[vdW-DF] FeNiZn2 (P4/mmm): E_f = -0.1 eV/atom
[DFT (LDA)] AlPOTe₂Se (No. 1) (remark: doubtful: it includes the strain energy of another functional's geometry): E_f = -0.7 eV/atom